Computed values

crystal & symmetry & case & functional & remark & result \\
\hline
β-phase Si$_{3}$N$_{4}$ (10$\bar{1}$0) surface functionalized with NH$_{2}$ at 4.5 groups/nm² and NH at 4.5 groups/nm² & - & etch step (*N)3Si(NH2) + HF(g) + HF(g) → (*N)2SiF(NH2) + *NH + HF(g) (HF breaking the Si-N back bond, with a second HF as the proton's relay), in-plane cell area of 1.32 nm² & r2SCAN+rVV10 & - & zero-point energy correction to the reaction energy from separated reactants to separated products 0.11 eV \\
amorphous Si2N2O & - & reaction Si-N + HF → Si-F + H-N of one molecule with one Si-N bond, at one 1.75 Å bond picked as typical, with the attacked Si bonded to 4 N, and the leaving N to 3 Si at angles of 109° and 121° to the bond & rev-vdW-DF2 on r2SCAN+rVV10 geometries & the same calculation in r2SCAN+rVV10 missed its lab check on reaction energies; a learned potential made the glass; the attacked bond doesn't fully break & E(product) − E(empty glass) − E(free molecule) 0.37 eV \\
3C-SiC & F$\bar{4}$3m & vacancy on the carbon sublattice next to carbon-site boron (V$_\text{C}$–B$_\text{C}$), lowest-energy structure taken separately for each charge & r2SCAN & not checked against measurements & lowest eigenvalue of the elastic dipole tensor in charge state -1, with the Fermi level at the VBM (positive for lattice expansion) -5.5 eV; intermediate principal value of the force dipole tensor (elastic dipole, positive for dilation of the crystal) in the -1 charge state, E$_{F}$ at the valence band top -3.0 eV; P$_{1}$ in the -1 charge state for E$_{F}$ = E$_{v}$ (elastic dipole principal values ordered P$_{1}$ ≥ P$_{2}$ ≥ P$_{3}$, positive for dilatation of the crystal) 20.7 eV \\
Ta((CH3)3CN)(HN(CH3)2)(N(CH3)2)N adsorbed on N-terminated ε-TaN(10-11) & - & - & optB88-vdW//rev-vdW-DF2 & the same calculation in rev-vdW-DF2 missed its lab check & formation energy relative to Ta(s), CH$_{4}$(g), NH$_{3}$(g) and H$_{2}$(g) 0.52 eV \\
SiH adsorbate on NbSi$_{2}$(10$\bar{1}$2), Si-terminated & - & - & rev-vdW-DF2 & this method missed its lab check & E$_{f}$ (vs. SiH$_{4}$(g), H$_{2}$(g)) -0.79 eV \\
a-InGaZnO (In:Ga:Zn = 10:1:1) with one O atom replaced by N & - & O site, first coordination shell in the undefected structure: 2 Ga (1.84, 1.86 Å) + 1 Zn (1.94 Å) & HSE06 & a learned potential made the glass; not checked against measurements, and a related check on crystals missed; a single hole may be bound too weakly; one site in one model; includes a lasting rearrangement of the glass & donor ionization energy (0/+) 0.01 eV; charge-state transition level (-/0) under the CBM -0.04 eV; charge-state transition level (0/+) referenced to the VBM 2.12 eV; acceptor ionization energy (-/0) 2.16 eV \\
isolated neutral As–Sr atom pair & - & lowest-lying electronic state obtained & scalar-relativistic r2SCAN & - & ΔE from the lowest to the next-lowest electronic configuration found at R = 0.4 Å 0.07 eV; ΔE from the lowest to the next-lowest electronic configuration found at R = 0.6 Å 0.47 eV; ΔE from the lowest to the next-lowest electronic configuration found at R = 0.7 Å 0.24 eV; ΔE from the lowest to the next-lowest electronic configuration found at R = 0.8 Å 1 eV; ΔE from the lowest to the next-lowest electronic configuration found at R = 1 Å 0.77 eV; ΔE from the lowest to the next-lowest electronic configuration found at R = 1.1 Å 0.15 eV \\
the aqueous cleavage of the Si-O bond of Si(CH3)3-OSi(OH)3 (a cluster model of a silylated oxide or low-k film) by H2F3⁻ & - & 3 further explicit waters, etchant at 1 mol/L, an alternative to the lowest path found, associative path & PBE0-D3(BJ)/SMD//B3LYP-D4 & this method missed its lab check & Gibbs free energy of activation ΔG‡ at 25 °C for the greatest climb from the reactants or any previously reached minimum 93.8 kJ mol⁻¹ \\